Calculated properties

formula, system, theory, remark, result
outdiffusion of atomic oxygen at the silicon/titanium-terminated Ti₅Si₃(0001) surface, "2.1 O atoms/nm², from its most stable site 2.15 to 4.3 Å deep to that up to 2.15 Å deep", BEEF-vdW on rescaled rev-vdW-DF2 geometries, not checked against measurements, overall barrier (without zero-point energy) 2.66 eV
inward diffusion of N at the Cu(110) surface, "1.8 N atoms/nm², from its most stable site on the surface to that up to 2.15 Å deep", BEEF-vdW on rescaled rev-vdW-DF2 geometries, the same calculation in rev-vdW-DF2 missed its lab check, overall barrier (without zero-point energy) 0.59 eV
O diffusion toward the bulk at the Ru(10-11) surface, "the most weakly bound atom of an adsorbed layer of 15.1 O atoms/nm² (10 per cell), with the others left on the surface, from its most stable site on the surface to that up to 2.15 Å deep", BEEF-vdW on rescaled rev-vdW-DF2 geometries, not checked against measurements; a lower route may have been missed; the highest saddle may be that of a move along the surface, overall barrier (without zero-point energy) 2.22 eV
a-HfO₂ with 6.7 F/nm², "ligand transfer F* + SiCl(CH3)3 → Cl* + SiF(CH3)3, which hands Cl to a top Hf atom (originally bonded to 5 F and 1 O), 1.19 nm² cell", RPBE//r²SCAN+rVV10, "r2SCAN+rVV10 missed its lab check on barriers; a more strongly bound state lies off this path; one patch of a glass that a learned potential made; the barrier may be largely the molecule's release from another site; the surface is metastable, as it has a lower form", "overall barrier (largest rise from any state to a later one, desorption included) 1.01 eV"
α-cristobalite SiO₂(101) with an F coverage of 4.9 nm⁻², "ligand transfer F* + Htfac → tfac* + HF (tfac = trifluoroacetylacetonate), which hands tfac to a top Si atom (originally bonded to 3 O and 1 F), 1.63 nm² cell", r²SCAN+rVV10, this method missed its lab check on barriers; the product has a lower form, "overall barrier (largest rise from any state to a later one, desorption included) 1.58 eV"
α-AlF3(01-12) at its fivefold site, "ligand transfer F* + Si(CH3)3(NMe2) → NMe2* + SiF(CH3)3, which hands NMe2 to a top Al atom (originally bonded to 5 F), 1.92 nm² cell", HSE06-D3(BJ)//r²SCAN+rVV10, r2SCAN+rVV10 missed its lab check on barriers; the product has a lower form, "overall barrier (largest rise from any state to a later one, desorption included) 2.41 eV"
"hydroxylated m-ZrO₂(-111), OH_br density = 4.5 nm⁻² (br = bridging)", "reaction O-H* + Zr(NMe2)4 → O-Zr(NMe2)3* + HNMe2 (first ligand exchange), 1.33 nm² cell", r²SCAN+rVV10, "this method missed its lab check on barriers; a higher saddle may lie on the way; a lower path may exist; the path ends above the lowest product, and the step's own rise may be far lower", "overall barrier (largest rise from any state to a later one, desorption included) 0.73 eV"
N diffusion into the stepped Rh(211) surface, "the most weakly bound atom of an adsorbed layer of 9.9 N atoms/nm² (7 per cell), with the others left on the surface, from its most stable site on the surface to that up to 2.15 Å deep", RPBE on rescaled rev-vdW-DF2 geometries, "not checked against measurements; metastable, as a structure with two adatoms bonded lies lower; a whole plane shifted sideways, so it may depend on the slab's size", overall barrier (without zero-point energy) 0.85 eV